Calculated properties

Pb3SiC2 (P3m1) | rev-vdW-DF2 | unit cell dimension a: 3.373 angstrom | unit-cell parameter c: 12.62 angstrom | crystallographic density Dx: 8.995 g/cm^3 | mean nearest-neighbor separation: 2.264 angstrom | average layer spacing d_avg: 12.62 angstrom
Hf2TiCN2 (Imm2), (010) surface, 9.0 Å film | PBE | average DOS within approximately ±0.2 eV of the Fermi level: 0.271 states/eV per atom
RbO (Immm, #71), (100) surface, 6.2-Å-thick slab | PBEsol | E_vac − E_VBM: 2.02 eV
Pt2PdCs2S4 (C2/m, #12) | PBE0@PBE | computed E_gap: 3.00 eV
VTaO5 (P2_1/m, #11), (010) surface, 5.6-Å-thick slab | PBE+U | E_vac − E_VBM: 6.65 eV
Ta2AlLuO8 (Immm, #71) | mBJ | computed E_gap: 3.70 eV
galena (PbS) (Fm-3m) | r2SCAN (remark: doubtful: it includes the strain energy of another functional's geometry) | formation enthalpy: -0.70 eV per atom [experiment: formation enthalpy -98.3 kJ/mol, or -0.509 eV/atom (cubic, 298 K)]
ilmenite-type SnMgO3 (R-3, #148) | HSE06@PBE | computed E_gap: 4.39 eV [experiment: SnMgO3 (phase not stated): optical gap 3.38 eV (film, direct allowed, spray-deposited from 1:1 Mg:Sn solution, annealed at 500 C, Tauc plot)]
RuNiAl2 (P4/mmm), (110) surface, 6.3 Å film | PBEsol | surface formation energy: 2.18 J/m²
KH2OBr2Cl (Pc, #7) | PBEsol | CBM effective mass: 1.77 m₀
TaSiC2 (P6_3mc, #186) | LDA | average DOS within approximately ±0.4 eV of the Fermi level: 0.362 states/eV per atom
GeSiO4 (C222_1, #20), (110) surface, 15.2-Å-thick slab | PBE | mean nearest-neighbor separation: 1.653 angstrom | geometric slab thickness excluding atomic radii: 14.09 angstrom | shortest interatomic distance d_min: 1.610 angstrom